Simulation summary

Cu₇Al₃ intermetallic [C2/m], (100) slab, 19.2 Å film by SevenNet-l3i5 (machine-learned potential) → surface energy σ 1.7 J/m^2
magnesium aluminum hafnium nitride (MgAl₆HfN₈) [C2/m], substitutional sulfur impurity at the nitrogen site (site 2 of 4), 1 in 16 by DFT (PBEsol) → energy of substitution 3.6 eV
Rh₃PtGa₂ intermetallic [P2/m], neutral rhodium antisite on the gallium site, 24-atom cell, from the pure elements by r2SCAN+rVV10 (remark: doubtful: it includes the strain energy of another functional's geometry) → defect formation energy 2.0 eV
iron nickel arsenide (FeNi₅As) [P4/mmm] by PET-OMat-S (machine-learned potential) → volume 12 Å³ per atom
CoPdZn₆ intermetallic [P4/mmm], substitutional platinum impurity at the palladium site, 1 in 4 by DFT (PBEsol) (remark: doubtful: it relaxed to a cell whose proportions differ from the given one's by over 8%) → density of electronic states g(E) within roughly 0.4 eV on either side of the Fermi level 0.504 states/eV per atom, spin polarization near E_F -1.68 %, total spin magnetic moment of the cell 0.198 μ_B, maximum local spin moment 0.414 μ_B
Fe₂CoPt₃Ni₂ intermetallic [Pmmm], neutral platinum vacancy (next to 4 Fe, 4 Ni and 4 Pt), 32-atom cell by r2SCAN meta-GGA → density of electronic states g(E) within roughly 0.4 eV on either side of the Fermi level 0.506 states/eV per atom, spin polarization near E_F -44.30 %, total spin magnetic moment of the cell 43.74 μ_B, maximum local spin moment 3.376 μ_B
VTaC2 [C2/m], (100) surface, 12.9 Å film by DFT (PBEsol) → density of electronic states g(E) within roughly 0.2 eV on either side of the Fermi level 0.433 states/eV per atom
molybdenum selenide (Mo₃Se₄) [R3̄], substitutional silver impurity at the molybdenum site, 1 in 12 by OFR2 (remark: doubtful: it includes the strain energy of another functional's geometry) → energy of substitution 1.8 eV
Sr₂CuO₂Br [R3̄m], substitutional iodine impurity at the bromine site, 1 in 4 by r2SCAN+D3(BJ)-ATM → energy of substitution 0.8 eV
CrSi4P4 [P1], neutral Si interstitial, 36-atom cell by DFT (PBEsol) → displacement d_max of the most displaced host atom 1.609 Å
MgZnO2 [P3m1], In substituting for Mg (site 2 of 3), 1 in 9 by r2SCAN meta-GGA (remark: doubtful) → calculated widest band gap in the vicinity of the Fermi level 1.550 eV; vs measured: Mg0.5Zn0.5O (alloy): band gap = 4.5 eV (film, metastable solid solution)
Al₃BN₂P₂ [P4̄m2], neutral nitrogen vacancy, 64-atom cell, from the pure elements by DFT (PBEsol) → defect formation energy 4.9 eV
Nb₅Mo₃ intermetallic [P4/mmm] by HISS → density of electronic states g(E) within roughly 0.4 eV on either side of the Fermi level 0.769 states/eV per atom
sodium calcium yttrium fluoride (NaCaYF₆) [P3], neutral hydrogen interstitial, 27-atom cell by MS1 → total spin magnetic moment of the cell 1 μ_B, maximum local spin moment 0.395 μ_B
Hg₄SSe₃ [P3m1], substitutional arsenic impurity at the sulfur site, 1 in 4 by r2SCAN meta-GGA → unit-cell parameter a 4.325 Å, c lattice constant 14.28 Å, average distance from the impurity site to the 4 nearest atoms 2.560 Å, volumetric strain based on volume per atom 0.302 %
LaInAl [P-6m2] by HSE06 hybrid DFT → calculated energy band gap 0.0 eV